monoclinic ZrSe<sub>3</sub> (P2<sub>1</sub>/m, no. 11), p-type carriers
functional: HSE06 with spin–orbit coupling
Seebeck coefficient at 600 K and a carrier concentration of 1e+18 cm⁻³: 593 μV/K
Seebeck coefficient at 600 K and a carrier concentration of 1e+19 cm⁻³: 396 μV/K
Seebeck coefficient at 600 K and a carrier concentration of 1e+20 cm⁻³: 206 μV/K
Seebeck coefficient at 600 K and a carrier concentration of 1e+21 cm⁻³: 70 μV/K

monoclinic In<sub>2</sub>Se<sub>3</sub> (Cc, no. 9)
functional: HSE06 with spin–orbit coupling
intrinsic S(900 K) along the σ<sub>max</sub> axis: -380 μV/K
zero-doping Seebeck coefficient at 900 K in the second most conductive principal direction: -710 μV/K
intrinsic Seebeck coefficient along the least conductive principal axis at 900 K: -775 μV/K

orthorhombic U<sub>2</sub>SiO<sub>8</sub>·2H<sub>2</sub>O (Fddd, no. 70)
functional: r2SCAN
remark: without LO-TO splitting
highest optical phonon frequency at Γ: 3654 1/cm

rhombohedral CdGaSbS (R3m, no. 160)
functional: HSE06
ion-clamped dielectric constant: 8.51
refractive index n: 2.92
double refraction: 0.209
reflectance R (hν < E<sub>g</sub>): 0.240
α<sub>el</sub>: 18.3 Å³ per formula unit

La2OSeF2 (P63/m), at 600 K
functional: r2SCAN
lattice contribution to the thermal conductivity: 1.6 W m⁻¹ K⁻¹
lattice thermal conductivity κ<sub>l</sub> in the absence of isotopic disorder: 1.6 W m⁻¹ K⁻¹
κ<sub>L</sub> at 100 nm grain size: 1.4 W m⁻¹ K⁻¹
lattice contribution to the thermal diffusivity: 0.76 mm²/s
heat capacity at constant volume (C<sub>v</sub>): 2.12 MJ/(m³ K)
C<sub>v</sub>-weighted anharmonic phonon linewidth as % of frequency: 4.5

monoclinic SeO<sub>2</sub> (Cc, no. 9)
functional: r2SCAN+rVV10 and r2SCAN
frequency ω of the strongest infrared-active mode: 645 1/cm
intensity of the strongest IR band: 304 km/mol
total integrated IR intensity: 1582 km/mol
highest longitudinal-optic (LO) polar mode frequency: 974 1/cm

triclinic Li<sub>2</sub>C<sub>2</sub>N<sub>8</sub>·2H<sub>2</sub>O (P-1, no. 2)
functional: r2SCAN+rVV10
remark: without LO-TO splitting
highest optical phonon frequency at Γ: 3218 1/cm

orthorhombic Mg<sub>2</sub>PN<sub>3</sub> (Cmc2<sub>1</sub>, no. 36), p-type carriers
functional: PBEsol on HSE06 bands
energy of the highest-frequency phonon mode: 140 meV